DFT results

Within rMS-RPBEl, a neutral cobalt vacancy in Co$_{2}$Al$_{3}$ intermetallic (space group I4/mmm) (25-atom simulation cell) is found to have a density of electronic states g(E) within roughly 0.4 eV on either side of the Fermi level of 0.302 states/eV per atom, a spin polarization around the Fermi energy of 24.85 %, a cell spin magnetic moment of 2.82 Bohr magnetons and a largest atomic spin magnetic moment of 0.778 Bohr magnetons.

A neutral nickel vacancy (site 1 of 4) in Fe$_{4}$PdNi$_{7}$ intermetallic (space group P-1) (24-atom simulation cell) was studied in DFT-PBEsol, where its density of electronic states g(E) within roughly 0.4 eV on either side of the Fermi level equals 1.032 states/eV per atom, its spin polarization around the Fermi energy equals -52.87 %, its cell spin magnetic moment equals 30.25 Bohr magnetons and its largest atomic spin magnetic moment equals 2.771 Bohr magnetons.

A film with its surfaces parallel to the (110) planes of Mg$_{2}$Rh intermetallic (approximately 11 Å thick, with Al on the outermost Mg sites) was studied in rMS-RPBEl, where its E$_{vac}$ − E$_{F}$ equals 4.52 eV.

Ti$_{2}$Si$_{3}$ (titanium silicide) (space group P6$_{3}$/mmc) was studied in DFT (LDA), where its density of electronic states g(E) within roughly 0.4 eV on either side of the Fermi level equals 0.574 states/eV per atom.

W$_{7}$Ag intermetallic (space group Cmmm) was studied in EAM (force field), where its V/N equals 16.2 Å^3/atom.

A (100) slab of RhPt$_{3}$ intermetallic (space group I4/mmm) (3.9-Å-thick slab) was studied in DFT-r2SCAN (remark: doubtful), where its density of electronic states g(E) within roughly 0.2 eV on either side of the Fermi level equals 1.292 states/eV per atom.

Within HSEsol, copper at the iridium position (site 5 of 5) in Nb$_{5}$Ir$_{7}$ intermetallic (space group Pmm2) (substitution level 1/14) is found to have a density of electronic states g(E) within roughly 0.4 eV on either side of the Fermi level of 0.647 states/eV per atom.

Germanium at the gallium position in TiGa$_{2}$F$_{8}$ (titanium gallium fluoride) (space group C2/m) (substitution level 1/6) was studied in DFT-PBEsol, where its substitution energy equals 1.56 eV.

Within DFT-PBEsol, GeSe$_{2}$Te$_{3}$Y$_{6}$ (space group C2/m) is found to have a formation enthalpy of -1.55 eV per atom.

Within rVV10, a sheet of TiGeTe6 (space group C2/m) (2 layers) is found to have a calculated VBM–CBM gap of 0.31 eV.

Within DFT-r2SCAN, La$_{2}$Pd$_{6}$P (lanthanum palladium phosphide) (space group R-3m) is found to have a lattice parameter a of 5.819 Å, a lattice parameter c of 17.07 Å, a D$_{calc}$ of 9.424 g/cm³, an average nearest-neighbor distance ⟨d$_{NN}$⟩ of 2.544 Å and a minimum atomic pair distance r$_{min}$ of 2.423 Å.

A (010) slab of Ba$_{3}$SnCl$_{2}$ (barium tin chloride) (space group Immm) (9.9-Å-thick slab) was studied in DFT-r2SCAN, where its density of electronic states g(E) within roughly 0.2 eV on either side of the Fermi level equals 0.273 states/eV per atom.